DFT results

compound, space group, system, theory, remark, result
CuAgCo2, "P-6m2, #187", -, PBE, -, directionally averaged resistivity–mean free path product 7.628 10⁻¹⁶ Ω m²; ρλ perpendicular to the c-axis 6.229 10⁻¹⁶ Ω m²; product of resistivity and electron mean free path along the c direction 13.85 10⁻¹⁶ Ω m²
IrCoAl2, P4/mmm, -, PBE, -, directionally averaged resistivity–mean free path product 19.23 10⁻¹⁶ Ω m²; ρλ perpendicular to the c-axis 17.11 10⁻¹⁶ Ω m²; product of resistivity and electron mean free path along the c direction 25.56 10⁻¹⁶ Ω m²
MoTiN, "P3m1, #156", -, PBEsol, -, directionally averaged resistivity–mean free path product 11.30 10⁻¹⁶ Ω m²; ρλ perpendicular to the c-axis 11.68 10⁻¹⁶ Ω m²; product of resistivity and electron mean free path along the c direction 10.61 10⁻¹⁶ Ω m²; isotropic Poisson ratio (VRH) 0.272; longitudinal sound speed in the polycrystalline material 7.602 km s⁻¹; shear sound speed (polycrystalline) 4.256 km s⁻¹
Ni3Ta, "I4/mmm, #139", at the lattice parameters of TaPd3, PBEsol, -, directionally averaged resistivity–mean free path product 15.32 10⁻¹⁶ Ω m²; ρλ perpendicular to the c-axis 14.00 10⁻¹⁶ Ω m²; product of resistivity and electron mean free path along the c direction 18.85 10⁻¹⁶ Ω m²
HfZrN2, "P4/mmm, #123", -, PBE, -, directionally averaged resistivity–mean free path product 6.618 10⁻¹⁶ Ω m²; ρλ perpendicular to the c-axis 6.589 10⁻¹⁶ Ω m²; product of resistivity and electron mean free path along the c direction 6.677 10⁻¹⁶ Ω m²; isotropic Poisson ratio (VRH) 0.253; longitudinal sound speed in the polycrystalline material 6.687 km s⁻¹; shear sound speed (polycrystalline) 3.843 km s⁻¹
NbTaN, "P3m1, #156", at the lattice parameters of TaNbC, PBE, doubtful, directionally averaged resistivity–mean free path product 10.10 10⁻¹⁶ Ω m²; product of resistivity and electron mean free path along the c direction 8.456 10⁻¹⁶ Ω m²
Co2CaP2, "I4/mmm, #139", at the lattice parameters of LaCo2P2, PBE, -, directionally averaged resistivity–mean free path product 12.57 10⁻¹⁶ Ω m²; ρλ perpendicular to the c-axis 10.65 10⁻¹⁶ Ω m²; product of resistivity and electron mean free path along the c direction 19.70 10⁻¹⁶ Ω m²
Ni2CuTi, "R3m, #160", -, PBEsol, -, directionally averaged resistivity–mean free path product 7.449 10⁻¹⁶ Ω m²; ρλ perpendicular to the c-axis 6.120 10⁻¹⁶ Ω m²; product of resistivity and electron mean free path along the c direction 13.17 10⁻¹⁶ Ω m²